At the r²SCAN+D3(BJ)-ATM level, Ga4TeSe2S (Cm) shows a directional harmonic mean hole mass ⟨1/m_h*⟩⁻¹ of 0.368 m_0 and a mixing energy relative to Ga4Se3S and Ga4Te3S in the Cm structure of 14.36 meV atom⁻¹.

At the SCAN level, a 2D form of CdTeMoO6 (P-421m, no. 113) (2L) shows a directional harmonic mean hole mass ⟨1/m_h*⟩⁻¹ of 3.906 m_0.

At the LDA level, Y4Hf3SnO14 (R-3m, no. 166) shows a directional harmonic mean hole mass ⟨1/m_h*⟩⁻¹ of 1.094 m_0.

At the GGA-PBEsol level, Mg2SiGeO6 (Cm, no. 8) shows a directional harmonic mean hole mass ⟨1/m_h*⟩⁻¹ of 2.696 m_0, a modulus of rigidity (Hill average) of 75.47 GPa, a polycrystalline Young's modulus (Hill) of 189.4 GPa, a highest Gamma-point phonon wavenumber of the calculated cell of 989.6 cm^-1, a mixing energy relative to MgGeO3 and MgSiO3 in the C2/m structure of 10.62 meV atom⁻¹ and a polycrystalline Poisson's ratio ν (Hill average) of 0.255.

According to r²SCAN+rVV10, MnCrAl2O4Cl4 (Fmm2, no. 42) (remark: doubtful) has a directional harmonic mean hole mass ⟨1/m_h*⟩⁻¹ of 1.708 m_0.

According to LDA+U, ScIn2Cu3O6 (C2/m) (remark: doubtful) has a directional harmonic mean hole mass ⟨1/m_h*⟩⁻¹ of 2.440 m_0.

According to GGA-PBE, MgTiO3 (magnesium titanium trioxide) (C2/m, no. 12) has a directional harmonic mean hole mass ⟨1/m_h*⟩⁻¹ of 2.268 m_0.

According to rev-vdW-DF2, a 2D form of SnO2 (tin(IV) oxide) (P63mc, no. 186) (3L) (remark: doubtful) has a directional harmonic mean hole mass ⟨1/m_h*⟩⁻¹ of 6.617 m_0.

According to GGA-PBE, Mg7ZnS6SeTe (Cm) has a directional harmonic mean hole mass ⟨1/m_h*⟩⁻¹ of 0.571 m_0 and a mixing energy relative to Zn8S6SeTe and Mg8S6SeTe in the Cm structure of 9.496 meV atom⁻¹.

At the GGA-PBE level, Al3InP2AsSb (Pmm2, no. 25) (remark: doubtful) shows a directional harmonic mean hole mass ⟨1/m_h*⟩⁻¹ of 0.220 m_0.

At the GGA-PBEsol level, MgSn2Br6 (P-31m, no. 162) shows a directional harmonic mean hole mass ⟨1/m_h*⟩⁻¹ of 0.501 m_0, a modulus of rigidity (Hill average) of 10.84 GPa, a polycrystalline Young's modulus (Hill) of 29.32 GPa, an elastic stiffness constant C11 of 43.83 GPa and an elastic stiffness constant C12 of 26.38 GPa.

At the GGA-PBEsol level, GaScAl2B2N6 (Cm, no. 8) shows a directional harmonic mean hole mass ⟨1/m_h*⟩⁻¹ of 1.298 m_0.

At the SCAN level, ordered Sn0.25Si0.75O2 (C2, no. 5) (remark: doubtful) shows a directional harmonic mean hole mass ⟨1/m_h*⟩⁻¹ of 3.999 m_0.

According to revPBE, BaSrF4 (R-3m) (remark: doubtful) has a directional harmonic mean hole mass ⟨1/m_h*⟩⁻¹ of 4.159 m_0.

According to revPBE, Li2Sc2TeSe3 (R3m, no. 160) has a directional harmonic mean hole mass ⟨1/m_h*⟩⁻¹ of 0.871 m_0.

According to r²SCAN+D3(BJ)-ATM, Mg4Zn3O7 (C2/m, no. 12) has a directional harmonic mean hole mass ⟨1/m_h*⟩⁻¹ of 1.422 m_0.